Task: estimate the PET-OMAD-S (machine-learned potential) result for K8Te3Se [Pm-3m].
Answer: bulk modulus 15 GPa

When BAs (F-43m) is measured, the bulk modulus is 148 GPa (cubic).
Task: estimate the PBEsol result for cubic BAs [F-43m].
Answer: bulk modulus 141 GPa